Computed values

| crystal | space group | functional | heat of formation [eV per atom] |
|---|---|---|---|
| Li2InGeO3N | Pmn2_1 | DFT-HSE06 | -1.44 |
| Ti2V2W3Zn | P4/mmm | DFT (LDA) | -0.10 |
| Sc2B3O | R-3m | DFT-r2SCAN | -1.53 |
| cobalt rhodite (CoRh2O4) | Fd-3m | r²SCAN+U | -1.11 |
| Zr2NbVZn | I4mm | DFT-PBEsol | -0.07 |
| La2AlI2 | P-3m1 | DFT-r2SCAN | -1.13 |
| Bi2Mg6Al3SbTe6 | P31m | r²SCAN+rVV10 | -0.67 |
| nitrogen(III) fluoride (NF3) | P2_13 | r²SCAN+rVV10 | -0.57 |